Formula  Symmetry  Case  Functional  Computed band gap [eV]
Ra₂YBiO₆  C2/m  -  HSE06  3.65
W₂Cu₃Zn  P4/mmm  lattice fixed to that of W₂Ir₃Zn  PBEsol  0.00
ordered CGe₀.₅Si₂.₅  P3m1  -  r²SCAN-L  0.00
Si₂STeSe₂  Cm  -  DD-RSH-CAM  2.95
ordered YSe₀.₇₅S₀.₂₅  Pm-3m  -  r²SCAN  0.00
Zr₄PtAu  P4/mmm  -  SOGGA  0.00
Sc2S  P63mc  -  HSE06  0.00
ZrO  Fm-3m  on the lattice of ZrC  HSE06  0.00